{"compound": "polar orthorhombic (Pca21) ZrO2 with Ge on 6.25% of the cation sites", "system": "(001) film at -3% biaxial strain, one quasi-random Zr30Ge2O64 cell, uniform polarization reversal through the tetragonal structure", "method": "r²SCAN", "remark": "not checked against measurements", "ferroelectric switching energy barrier [meV per formula unit]": 43.8, "energy offset of the reversed-polarization state from the starting state, without dopant migration [meV per formula unit]": 9.8, "half the switched polarization along c [μC/cm²]": 54.5}